First-principles data

crystal, system, functional, remark, result
gas-phase electron-impact dissociative ionization e + Si₂HCl₅ → Si(SiCl₃)Cl₂⁺ + H + 2e, parent molecule: pentachlorodisilane, ωB97M-V//ωB97X-D3(BJ), not checked against measurements, "Eth (thermochemical, 0 K) 11.19 eV"
CFC(O)O adsorbed on the Rh(211) surface, -, r2SCAN+rVV10//rev-vdW-DF2, the same calculation in rev-vdW-DF2 missed its lab check; the slab's lower magnetic state isn't used, "formation energy referenced to gas-phase H₂O, CH₄, HF and H₂ 3.37 eV"